## InGa3Te4 in P3m1
PET-MAD-S 1.6+D3(BJ) (machine-learned potential) results
lowest optical phonon frequency at Γ (imaginary shown as negative): 19.26 cm^-1

## CoCu2 in No. 225
DFT (LDA) results
lowest optical phonon frequency at Γ (imaginary shown as negative): 183.8 cm^-1

## ordered Ga0.5In1.5O3 in No. 146
DFT (LDA) results
me*: 0.18 m₀

## Hf3Se5S, two-dimensional structure
TPSS results
electron affinity: 4.98 eV

## Pb2ZrTiO6 in Pmm2, -2.4% biaxial strain in the (010) plane
r²SCAN+rVV10 results
remark: doubtful
me*: 1.21 m₀

## Au2AgIn2 in No. 156, pressure: 2 GPa
DFT (LDA) results
remark: doubtful
D(E) averaged from about 0.2 eV below to about 0.2 eV above EF: 0.325 states/eV per atom

## Ga3AlAs4 in R3m, +1.5% uniaxial strain along [1-100]
DFT-PBE results
calculated direct band gap: 0.553 eV
measured: Ga0.75Al0.25As (alloy, F-43m): band gap 1.81 eV (film, 300 K, direct, reflectivity)

## ordered SnS1.5Se0.5 in No. 8, Cm-ordered, unlike-pair fraction 38%
PBE+D3(BJ) results
energy relative to the Cm ordering with 33% unlike pairs: 0.740 meV per atom